First-principles data

[HSE06] Ta4Cr2C3 in No. 156: near-Fermi-level density of states (DOS, window half-width ≈ 0.2 eV) = 0.279 states/eV per atom, shear modulus (VRH average) = 147.9 GPa, E_Hill = 375.6 GPa, second-order elastic constant C11 = 527.5 GPa, second-order elastic constant C12 = 149.9 GPa, second-order elastic constant C13 = 142.2 GPa
[HSE06] CaRh3Sn2 in No. 191 (remark: doubtful): near-Fermi-level density of states (DOS, window half-width ≈ 0.2 eV) = 0.357 states/eV per atom